At the PET-MAD-S 1.6 (machine-learned potential) level, tetragonal indium aluminum nitride (InAlN2) (space group I-42d, No. 122) shows a V/N of 13 Å^3/atom.